Calculated properties

According to DFT-PBEsol, P21/c ZrO₂ with 3.12% of the cations replaced by Sr, charge-balanced by O vacancies at 1.56% site concentration (clamped to the polar phase's (001) plane at -3% biaxial strain, in its own lowest orientation, one quasi-random Zr31SrO63 cell) (remark: not checked against measurements) has a pseudocubic lattice parameter, shortest axis of 4.904 angstrom, a second-longest pseudocubic lattice parameter of 5.109 angstrom and a longest pseudocubic lattice constant of 5.426 angstrom.